[transition-state theory on optB88-vdW//r²SCAN+rVV10] amorphous MoO3 with 4.1 OH per nm² (a model of molybdenum's native oxide), reaction Ru(EtCp)2 → C14H17Ru* + H* (by C-H scission; Ru(EtCp)2 = bis(ethylcyclopentadienyl)ruthenium) at a full inhibitor layer of bis(dimethylamino)dimethylsilane (bound by SiMe2(NMe2)2 + H* → SiC4H12N* + C2H7N; 2.0 per nm²), 1.46 nm² cell, gas at 10 Pa (remark: not checked against measurements; a structure isn't fully relaxed; from a constrained structure, not a true saddle; its electronic state is in doubt; one patch of a glass that a learned potential made; the product can fall back, so it assumes a further step that takes 1 s; with estimated vibrations): log10(r_net / s⁻¹) per site at 150 °C, competing reactions neglected = -11.2, log10(r_net / s⁻¹) per site at 250 °C, competing reactions neglected = -9.9, log10(r_net / s⁻¹) per site at 350 °C, competing reactions neglected = -10.5
[transition-state theory on optB88-vdW//r²SCAN+rVV10] bare TiN(100), reaction RuO4 → RuO3* + O* at a full inhibitor layer of 1-hexyne (bound by BuCCH → C6H9* + ½ H2; 5.6 per nm²), 1.78 nm² cell, gas at 10 Pa (remark: not checked against measurements; a surface atom is drawn up, over an unknown barrier; from a constrained structure, not a true saddle; its electronic state is in doubt; other bonds change too; the adsorbed precursor is ionized, so this holds only at about one per cell; the inhibitors move aside, over an unknown barrier; the top may be a constrained point on the way into the layer; the top of the way in, as none of the reaction's own was located; with estimated vibrations): log10(r_net / s⁻¹) per site at 150 °C, competing reactions neglected = 4.3, log10(r_net / s⁻¹) per site at 250 °C, competing reactions neglected = 4.0, log10(r_net / s⁻¹) per site at 350 °C, competing reactions neglected = 3.7